We ran r²SCAN on Mo3Al (space group Pm-3n) (Cr3Si structure, under uniaxial tensile stress along [100]) (remark: past the first instability in r2SCAN) and found that its spacing of the Mo-Mo neighbours stretched most by the load at 20% strain in tension is 2.967 Å, its spacing of the Mo-Mo neighbours stretched most by the load at 22.5% strain in tension is 3.029 Å, its spacing of the Mo-Mo neighbours stretched most by the load at 25% strain in tension is 3.091 Å, its spacing of the Mo-Mo neighbours stretched most by the load at 27.5% strain in tension is 3.153 Å, its spacing of the Mo-Mo neighbours stretched most by the load at 30% strain in tension is 3.215 Å and its spacing of the Mo-Mo neighbours stretched most by the load at 32.5% strain in tension is 3.276 Å.